Computed values

ZrNbAlC [#164] was studied in r2SCAN+D3(BJ)-ATM, where its DOS within ~0.2 eV of E_F equals 0.329 states/eV per atom.
Within BLYP, CaYSeS [#160] is found to have an atomic volume of 24.5 Å³/atom.
zinc-blende CdSe (-1% biaxial strain in the (110) plane) was studied in HSE06, where its theoretical direct band gap equals 1.494 eV, its strain energy equals 1.581 meV per atom and its direction-averaged in-plane stress σ_ip (positive for tension) equals -0.792 GPa. Experimentally, unstrained CdSe (sphalerite, F-43m) has a band gap of 1.7 eV (300 K, direct).
Sc4CO [#10] was studied in LDA (remark: doubtful: the cells may differ in a second way, such as a distortion that only some of them made, so their differences needn't come from the stated change), where its DOS within ~0.2 eV of E_F equals 1.009 states/eV per atom.
Sr3Sc2O5S [#123] was studied in r2SCAN+D3(BJ)-ATM, where its electron effective mass equals 0.66 m_0.
PdIn [#194] (on the lattice of AuIn) was studied in r2SCAN (remark: without LO-TO splitting), where its top zone-centre optical mode equals 164 cm^-1.
pyrite-type SiN2 (+2% uniaxial strain along [111]) was studied in r2SCAN+D3(BJ), where its static dielectric constant ε_0 equals 10.8.
Within PBEsol, AuPd4In [#156] is found to have a lowest zone-center optical phonon frequency (negative if imaginary) of 41.20 cm^-1, a phonon contribution to the basal-plane electrical resistivity at 300 K of 16.32 micro-ohm cm, a c-axis resistivity due to electron-phonon scattering at 300 K of 23.69 micro-ohm cm, an electron-phonon coupling constant λ of 0.277 and an electronic mean free path ℓ at 300 K of 7.465 nm.